Mn3Ir9B4 (P-6m2) by r2SCAN meta-GGA => formation energy -0.3 eV per atom
NaVF5 (C2/c) by r2SCAN+U => formation energy -3.1 eV per atom
NiScRhO5 (Cc) by r2SCAN+U => formation energy -1.8 eV per atom
MnGeTeO6 (P6322) by r2SCAN+U+rVV10 => formation energy -1.6 eV per atom